Calculated properties

Ti4TaIn3 (space group I4/mmm) | r2SCAN | average volume of titanium atoms by Bader partitioning: 12.8 Å3 | average volume of tantalum atoms by Bader partitioning: 24.1 Å3 | average volume of indium atoms by Bader partitioning: 24.0 Å3
tetragonal LaCuSi (space group I41md) | r2SCAN | nearest-neighbour Cu–Si distance: 2.41 angstrom | nearest-neighbour La–Cu distance: 3.17 angstrom
rhombohedral Sc3RhPt3 (space group R-3) | r2SCAN | nearest-neighbour Sc–Pt distance: 2.68 angstrom | nearest-neighbour Sc–Rh distance: 2.71 angstrom | nearest-neighbour Rh–Rh distance: 2.78 angstrom
hexagonal Ca6InN5 (space group P63/mcm) | r2SCAN | heat of formation: -0.80 eV atom⁻¹
trigonal Rb3Cd2MnCl9 (space group P-3m1) | r2SCAN+U+rVV10 | distance to the convex hull: 16 meV/atom | calculated density: 3.51 g/cc
monoclinic Sc2O2IBr (space group C2/m) | r2SCAN+rVV10 | effective mass of electrons in the layer plane: 1.4 m_e | electron effective mass for density of states calculations: 3.7 m_e | effective density of states in the conduction band at room temperature: 1.8e+20 cm⁻³ | energy separation to the next conduction band: 0.02 eV | hole effective mass m_p*: 0.73 m_e | in-plane m_h*: 0.49 m_e
monoclinic Mo2Ni5Pt2 (space group C2/m) | r2SCAN | average partial charge on molybdenum by Bader partitioning: 0.93 e | average partial charge on nickel by Bader partitioning: -0.05 e | average partial charge on platinum by Bader partitioning: -0.81 e
Na2WF7 (space group C2/c) | r2SCAN+U | maximum local spin magnetic moment μ_spin within a sphere: 0.47 μB